N penetration into Ru(10-10) (4.3 nitrogen adatoms per square nanometer (3 per cell), all left on the surface but the most weakly bound, which moves from its best buried site no deeper than 2.15 Å to its best site 2.15 to 4.3 Å deep) was studied in r²SCAN+rVV10 on rescaled rev-vdW-DF2 geometries (remark: not checked against measurements), where its overall barrier height excluding zero-point energy equals 2.29 eV.

The reaction O-H* + HfI4 → O-HfI3* + HI (first ligand exchange) on hydroxylated monoclinic-phase HfO2 (-111), OH site density 2.3 per nm² terminal plus 2.3 per nm² bridging (1.31 nm² supercell) was studied in rev-vdW-DF2//r²SCAN+rVV10 (remark: r2SCAN+rVV10 missed its lab check on barriers; a higher saddle may lie on the way; a lower path may exist; other bonds change too; the path ends above the lowest product, and the step's own rise may be far lower), where its energetic span of the reaction path, desorption included (largest rise from any state to a later one) equals 1.08 eV.